First-principles data

- Hg$_{3}$S$_{2}$Se in Cm, neutral Hg vacancy (next to 2 S and 2 Se), relative to the pure elements, supercell of 36 atoms: DFT-r2SCAN defect formation energy 2.4 eV
- Hf5TaC4N2 in P-3m1: DFT-HSE06 density of states within about 0.4 eV of the Fermi level 0.155 states/eV per atom
- HgZn2S3 in Imm2: MACE-MPA-0 (machine-learned potential) volume 22 Å³/atom
- Cs2HgF5 in P4/mmm: DFT-HSE06 density of states within about 0.4 eV of the Fermi level 0.366 states/eV per atom
- V2Ir9Zn in P4/mmm: DFT (LDA) density of states within about 0.4 eV of the Fermi level 0.791 states/eV per atom
- TiTaSn, (001) film, about 7 Å thick, with Al for the outermost Sn: optB86b-vdW density of states within about 0.2 eV of the Fermi level 1.456 states/eV per atom
- GaAs, Ti substitutional on Ga, 1-in-16 replacement: DFT-r2SCAN substitution energy 0.6 eV
- La$_{2}$PtNi$_{3}$As$_{4}$ in C222, Ag substitutional on Ni (5-fold site), 1-in-9 replacement: r2SCAN+rVV10 density of states within about 0.4 eV of the Fermi level 0.433 states/eV per atom
- La$_{2}$PtAl in R3m, (11$\bar{2}$0) facet, thickness t = 13.6 Å: DFT (LDA) density of states within about 0.2 eV of the Fermi level 0.976 states/eV per atom
- Sn$_{5}$TeSe$_{5}$ in P$\bar{1}$, neutral Se on the Sn site (site 1 of 3), calculated in a cell of 33 atoms: DFT-PBEsol density of states within about 0.4 eV of the Fermi level 0.405 states/eV per atom
- Fe2Ir in C2/m, (001) surface, 17.5 Å film: DFT-r2SCAN net moment 2.3 μB/atom
- Pt$_{2}$Si in P31m, Re substitutional on Pt (4-fold site), 1-in-18 replacement: DFT-r2SCAN density of states within about 0.4 eV of the Fermi level 0.292 states/eV per atom
- Ta2MoSi2 in P4/mbm, (100) surface, 13.1 Å film: HSE03 work function 4.6 eV
- Ba8Bi5Te in I-4, Mn substituting for Bi (site 2 of 2), 1 in 10: DFT-HSE06 density of states within about 0.4 eV of the Fermi level 0.076 states/eV per atom, spin polarisation near the Fermi level 57.21 %, net spin moment of the cell 6 μB, largest spin moment on one atom 5.287 μB
- Ni3Ga7 in Im-3m, Pt substituting for Ni, 1 in 12: DFT (LDA) (remark: doubtful: it includes the strain energy of another functional's geometry) substitution energy -0.4 eV
- MgSc2N in P63/mmc: r2SCAN+rVV10 calculated band gap 0.0 eV